First-principles data

the aqueous cleavage of the Si-O bond of SiH2(SiH3)-OH (a cluster model of silicon) by HF with H3O⁺, 3 further explicit waters, etchant at 1 mol/L, its parts already together, associative path; PBE0-D3(BJ)/SMD//B3LYP-D4 (remark: this method missed its lab check; the change with temperature is unreliable); log10(k_Eyring/s⁻¹) per bond at 80 °C with 1 mol/L pre-associated etchant 4.5
added Al atom in borophosphosilicate glass, 3 B + 2 P per 14 Si, charge state +2, averaged over the lowest-energy site in each cell; r²SCAN (remark: this method missed its lab check; the glass is a bond-switching model; an electronic state is unsure; charge or spin leaves the guest in some cells); distance from Al to its nearest neighbor 1.69 Å